Calculated properties

HfO2 (Pca21), Si on Hf's site next to Ta on Hf's site, charge -2, spin 1/2, about C1 symmetry, nucleus: O with 3 Hf at 2.09 to 2.25 Å and 1 Ta at 2.21 Å, 2.21 Å from the atom with the most spin / r2SCAN on HSE06 geometries (remark: the electron may be partly the host's own; in a test radical the isotropic part was over 25% off the all-electron value) / ¹⁷O isotropic hyperfine coupling constant: -3.34 MHz / electron–nuclear dipolar coupling constant T for ¹⁷O (A∥ = A_iso + 2T): -3.81 MHz
quartz (silica) (P3₂21, #154), complex formed by a Zr dopant on a Si site and a F dopant on an O site, charge 0, spin 1/2, about C1 symmetry, nucleus: O with 1 Si at 1.60 Å and 1 Zr at 1.93 Å, 1.93 Å from the atom with the most spin / r2SCAN on HSE06 geometries (remark: this charge is never the stable one; in a test radical the isotropic part was over 25% off the all-electron value) / ¹⁷O isotropic hyperfine coupling constant: 2.97 MHz / electron–nuclear dipolar coupling constant T for ¹⁷O (A∥ = A_iso + 2T): -0.89 MHz
alpha-aluminum oxide, Pt dopant on an Al site, charge 0, spin 1/2, about C1 symmetry, nucleus: O with 3 Al at 1.84 to 1.99 Å and 1 Pt at 2.00 Å, 2.0 Å from the atom with the most spin, mean of 2 alike / r2SCAN on HSE06 geometries (remark: in a test radical the isotropic part was over 25% off the all-electron value) / ¹⁷O isotropic hyperfine coupling constant: -11.3 MHz / electron–nuclear dipolar coupling constant T for ¹⁷O (A∥ = A_iso + 2T): -2.97 MHz
baddeleyite (zirconium dioxide), Tc dopant on a Zr site, charge +1, spin 1, about C1 symmetry, nucleus: O with 1 Tc at 2.13 Å, 3 Zr at 2.20 to 2.31 Å and 1 O at 2.42 Å, 2.13 Å from the atom with the most spin / DD-PBE0 on HSE06 geometries / ¹⁷O isotropic hyperfine coupling constant: 1.48 MHz / electron–nuclear dipolar coupling constant T for ¹⁷O (A∥ = A_iso + 2T): 3.26 MHz / ¹⁷O NQCC: -4.26 MHz / spin-up minus spin-down electron count in the atom's Voronoi cell: -0.001 electrons